Simulation summary

At the r²SCAN+rVV10 level, Fm-3m KBr(100) on I4/mmm CaO2(001), fit 2 shows an ideal work of separation of 0.304 J/m², a smallest cross-interface atomic separation of 2.70 Å and an interface dipole potential of -0.0564 eV.